Calculated properties

## α-AlF3(01-12) with a single AlF3 ad-unit, reaction Al(NMe2)3* → Al(NMe2)3(g) at the added Al atom (originally bonded to 5 F), surface unit cell of 1.92 nm²
r²SCAN+rVV10 results
remark: not checked against measurements
energy cost of releasing the etch product from the surface into the gas phase: 4.15 eV